Calculated properties

Pb2SiC (No. 8) by PBEsol -> E_form 0.64 eV per atom
Ru2PtNi (No. 47) by LDA (remark: doubtful: it includes the strain energy of another functional's geometry) -> E_form 0.14 eV per atom